Computed values

A free-standing wire, 1.47 nm across and running along [111], of cobalt aluminide in Pm-3m (74 atoms per repeat, as Al37Co37) was studied in RPBE on rescaled PBEsol geometries (remark: this method missed its lab check on elements' work functions), where its work function equals 4.55 eV.